NbTaY<sub>2</sub>O<sub>8</sub> [C222] / MACE-MPA-0+D3(BJ) (machine-learned potential) (remark: doubtful: the cell and its end members may not have kept one structure) / excess enthalpy over a mechanical mixture of I-4m2 YNbO<sub>4</sub> and I-4m2 YTaO<sub>4</sub>: -0.524 meV atom⁻¹